First-principles data

compound & symmetry & system & method & calculated widest gap near the Fermi level [eV] & calculated gap between filled and empty levels [eV] & lab value \\
\hline
spinel Hf3N4 & - & neutral nitrogen vacancy (V_N), 28-atom simulation cell & r2SCAN+rVV10 & 0.567 & 0.000 & undoped Hf3N4 (cubic (c-Hf3N4), I-43d): band gap 1.8 eV \\
ScInAl2O6 & R3 & Y substituting for Sc, 1 in 4 & HSE06+D3(BJ) & 4.869 & 4.869 & - \\
ordered Sn0.25Ge0.25Si0.5O2 & Pm & - & HSE06@PBE & 4.301 & 4.301 & - \\
ordered Ge0.5Si0.5S2 & I-4 & neutral silicon self-interstitial (Si_i), 30-atom simulation cell & HSE06@PBE & 1.882 & 1.882 & - \\